Calculated properties

We ran DFT (r2SCAN) on Li5OsO6 (space group C2/m) and found that its theoretical direct gap E_g^dir is 0.24 eV and its theoretical band gap including spin-orbit coupling is 0.18 eV.